Simulation summary

| Compound | Space group | System | Functional | Remark | Result |
|---|---|---|---|---|---|
| GaAl3As2Sb2 | P-4m2 | neutral antimony vacancy (V_Sb), 32 atoms/cell | MS-B86bl | doubtful | net spin moment of the cell 0.480 μB; largest spin moment on one atom 0.053 μB |
| SnGeSe2S2 | P1 | - | r²SCAN+D3(BJ) | - | density 4.116 g/cm³; mean distance to the nearest neighbour 2.309 Å; lattice constant a 6.236 Å; lattice constant b 6.289 Å; lattice constant c 8.631 Å; mean distance from Ge to its 4 nearest neighbours 2.298 Å |
| Zr3Ir2RhAl3 | P-62m | (10-10) surface, 12.2 Å film | PBEsol | - | surface energy 2.3 J/m² |
| SnGeO4 | C2/m | (001) surface, 22.3 Å film | HSE06 | - | computed band gap 4.1 eV |
| Nb2Mo4IrAl | Pm | neutral aluminum vacancy (V_Al), 32 atoms/cell | mBEEF | - | density of states within about 0.4 eV of the Fermi level 0.979 states/eV per atom |
| BaSrSe2O8 | R-3 | oxygen-site nitrogen (N_O) (4-fold site), 3.12% N doping | PBEsol | - | computed widest gap near the Fermi level 2.127 eV; computed gap between filled and empty levels 0.835 eV |
| Ca2TiIr3 | P63/mmc | - | PBEsol | - | density of states within about 0.4 eV of the Fermi level 0.692 states/eV per atom |
| Mg2YAu2 | I4/mmm | - | TM | - | computed band gap 0.0 eV |